Computed values

ωB97M-V//ωB97X-D3(BJ) predicts that the gas-phase DEA reaction CHBr<sub>3</sub> + e⁻ → CBr<sub>3</sub>⁻ + H (remark: not checked against measurements) has a reaction threshold energy from thermochemistry at 0 K of 1.69 eV. B2GP-PLYP-D3(BJ)//ωB97X-D3(BJ) predicts that the gas-phase dissociative electron attachment e⁻ + SiH(NHtBu)2 → Si(NHtBu)2 + H⁻ (remark: not checked against measurements) has a reaction threshold energy from thermochemistry at 0 K of 1.18 eV. B2GP-PLYP-D3(BJ)//ωB97X-D3(BJ) gives the gas-phase ion-pair dissociation e⁻ + MoO<sub>2</sub>Cl<sub>2</sub>(AsH<sub>3</sub>) → MoO<sub>2</sub>Cl(AsH<sub>3</sub>)⁺ + Cl⁻ + e⁻ (remark: not checked against measurements) a reaction threshold energy from thermochemistry at 0 K of 7.37 eV. ωB97M-V//ωB97X-D3(BJ) gives the gas-phase dissociative ionization e⁻ + InCl2(NEt2) → InCl(NEt2)⁺ + Cl + 2 e⁻ (remark: not checked against measurements) a reaction threshold energy from thermochemistry at 0 K of 10.62 eV. ωB97M-V//ωB97X-D3(BJ) gives the gas-phase dissociative ionization e⁻ + 1,3-C4H6 → CH2CHCHCH⁺ (rearranged) + H + 2 e⁻ (parent molecule: 1,3-butadiene) a reaction threshold energy from thermochemistry at 0 K of 11.61 eV. PBE0-D3(BJ)//ωB97X-D3(BJ) gives dissociative electron ionisation of an isolated SF molecule (products: S, F⁺, 2 e⁻) (remark: not checked against measurements) a reaction threshold energy from thermochemistry at 0 K of 21.06 eV. CCSD(T)//ωB97X-D3(BJ) predicts that the gas-phase dissociative electron attachment e⁻ + AlMe2(nBu) → AlMe2⁻ + nBu (remark: not checked against measurements) has a reaction threshold energy from thermochemistry at 0 K of 2.39 eV. CCSD(T)//ωB97X-D3(BJ) predicts that the gas-phase dissociative ionization e⁻ + InMeF → InF⁺ + CH3 + 2 e⁻ (remark: not checked against measurements) has a reaction threshold energy from thermochemistry at 0 K of 10.51 eV. ωB97M-V//ωB97X-D3(BJ) predicts that the gas-phase dissociative ionization e⁻ + W(OMe)3 → W(OMe)2 + OCH3⁺ (rearranged) + 2 e⁻ (remark: not checked against measurements; a ground state's spin is unsure) has a reaction threshold energy from thermochemistry at 0 K of 10.65 eV. PBE0-D3(BJ)//ωB97X-D3(BJ) predicts that the gas-phase ion-pair formation e⁻ + AlCpCl2 → AlCpCl⁺ + Cl⁻ + e⁻ (remark: not checked against measurements) has a reaction threshold energy from thermochemistry at 0 K of 7.14 eV. ωB97M-V//ωB97X-D3(BJ) predicts that the gas-phase ion-pair formation e⁻ + MoMeCl3 → MoMeCl2⁺ + Cl⁻ + e⁻ (remark: not checked against measurements) has a reaction threshold energy from thermochemistry at 0 K of 8.56 eV. CCSD(T)//ωB97X-D3(BJ) predicts that the gas-phase ion-pair formation e⁻ + In(allyl)Me2 → InMe2⁺ + allyl⁻ + e⁻ (remark: not checked against measurements) has a reaction threshold energy from thermochemistry at 0 K of 7.52 eV. PBE0-D3(BJ)//ωB97X-D3(BJ) predicts that the gas-phase dissociative ionization e⁻ + Mo(MeCp)(CO) → Mo(MeCp)⁺ + CO + 2 e⁻ (remark: not checked against measurements; a ground state's spin is unsure) has a reaction threshold energy from thermochemistry at 0 K of 8.00 eV. CCSD(T)//ωB97X-D3(BJ) gives the dissociative (e, 2e) ionization of an isolated GeH<sub>2</sub>(CF<sub>3</sub>) molecule into free CF<sub>3</sub> and the loosely bound complex GeH<sub>2</sub>⁺ (remark: not checked against measurements) a reaction threshold energy from thermochemistry at 0 K of 10.98 eV. r²SCAN-D4//ωB97X-D3(BJ) predicts that the gas-phase dissociative electron attachment e⁻ + Mo(CO)(CNMe) → Mo(CO) + CNMe⁻ (as loosely held pieces) (CNMe: methyl isocyanide) (remark: not checked against measurements; a ground state's spin is unsure) has a reaction threshold energy from thermochemistry at 0 K of 2.07 eV. B2GP-PLYP-D3(BJ)//ωB97X-D3(BJ) predicts that free-electron attachment to gas-phase Si(NSi<sub>2</sub>H<sub>6</sub>) producing the atomic silicon anion and neutral NSi<sub>2</sub>H<sub>6</sub> (remark: not checked against measurements) has a reaction threshold energy from thermochemistry at 0 K of 3.33 eV. CCSD(T)//ωB97X-D3(BJ) predicts that the gas-phase ion-pair formation e⁻ + GeH3Ph → GeH3⁻ + Ph⁺ + e⁻ (remark: not checked against measurements) has a reaction threshold energy from thermochemistry at 0 K of 10.40 eV. ωB97M-V//ωB97X-D3(BJ) predicts that the gas-phase dissociative ionization e⁻ + MnI3 → MnI2⁺ + I + 2 e⁻ (remark: not checked against measurements; includes a large, rough spin-orbit shift; spin-contaminated) has a reaction threshold energy from thermochemistry at 0 K of 10.21 eV. r²SCAN-D4//ωB97X-D3(BJ) predicts that the Sn(OH) + Cl⁻ channel of DEA to gaseous SnCl(OH) (remark: not checked against measurements) has a reaction threshold energy from thermochemistry at 0 K of 0.62 eV. CCSD(T)//ωB97X-D3(BJ) gives the gas-phase DEA reaction NbO<sub>2</sub>F + e⁻ → NbO<sub>2</sub>⁻ + F (remark: not checked against measurements; some of this molecule's thresholds have a large triples correction) a reaction threshold energy from thermochemistry at 0 K of 4.20 eV. CCSD(T)//ωB97X-D3(BJ) predicts that the gas-phase dissociative ionization e⁻ + MoF3Cl2 → MoF3Cl⁺ + Cl + 2 e⁻ (remark: not checked against measurements; some of this molecule's thresholds have a large triples correction) has a reaction threshold energy from thermochemistry at 0 K of 11.76 eV. B2GP-PLYP-D3(BJ)//ωB97X-D3(BJ) gives the gas-phase dissociative ionization e⁻ + Ru(allyl)2(CO) → Ru(allyl)2⁺ + CO + 2 e⁻ (remark: not checked against measurements) a reaction threshold energy from thermochemistry at 0 K of 8.70 eV. ωB97M-V//ωB97X-D3(BJ) predicts that the gas-phase dissociative electron attachment e⁻ + HfCp(OMe)2 → Hf(OMe)2⁻ + Cp (remark: not checked against measurements) has a reaction threshold energy from thermochemistry at 0 K of 3.98 eV. ωB97M-V//ωB97X-D3(BJ) predicts that the gas-phase dissociative electron attachment e⁻ + CClI → CCl + I⁻ (remark: not checked against measurements) has a reaction threshold energy from thermochemistry at 0 K of -1.10 eV. ωB97M-V//ωB97X-D3(BJ) gives the gas-phase ion-pair dissociation e⁻ + TaCl<sub>2</sub>Br<sub>2</sub> → TaClBr<sub>2</sub>⁺ + Cl⁻ + e⁻ (remark: not checked against measurements) a reaction threshold energy from thermochemistry at 0 K of 8.26 eV. PBE0-D3(BJ)//ωB97X-D3(BJ) gives the gas-phase ion-pair dissociation e⁻ + GaH(NH<sub>2</sub>) → Ga(NH<sub>2</sub>)⁺ + H⁻ + e⁻ (remark: not checked against measurements) a reaction threshold energy from thermochemistry at 0 K of 9.16 eV. r²SCAN-D4//ωB97X-D3(BJ) gives the reaction MnBr(CO)<sub>2</sub>(g) + e⁻ → MnBr(CO)⁻(g) + CO⁺(g) + e⁻ (remark: not checked against measurements) a reaction threshold energy from thermochemistry at 0 K of 13.18 eV. B2GP-PLYP-D3(BJ)//ωB97X-D3(BJ) gives the gas-phase dissociative electron attachment e⁻ + YO → Y + O⁻ (remark: not checked against measurements; an atom's spin-orbit lowering may be too small) a reaction threshold energy from thermochemistry at 0 K of 5.84 eV. r²SCAN-D4//ωB97X-D3(BJ) predicts that the gas-phase dissociative electron attachment e⁻ + SeCl(OMe) → SeCl + OCH3⁻ (remark: not checked against measurements) has a reaction threshold energy from thermochemistry at 0 K of 0.78 eV. r²SCAN-D4//ωB97X-D3(BJ) gives dissociative electron attachment to gas-phase C<sub>2</sub>N<sub>2</sub> yielding CN⁻ + CN (parent molecule: cyanogen) (remark: not checked against measurements) a reaction threshold energy from thermochemistry at 0 K of 2.17 eV. r²SCAN-D4//ωB97X-D3(BJ) gives the gas-phase dissociative ionization e⁻ + SiCl3(NEtMe) → SiCl3 + NEtMe⁺ (rearranged) + 2 e⁻ (remark: not checked against measurements) a reaction threshold energy from thermochemistry at 0 K of 9.12 eV. ωB97M-V//ωB97X-D3(BJ) gives the gas-phase ion-pair formation e⁻ + AlMe(OMe) → Al(OMe)⁺ + CH3⁻ + e⁻ (remark: not checked against measurements) a reaction threshold energy from thermochemistry at 0 K of 10.03 eV.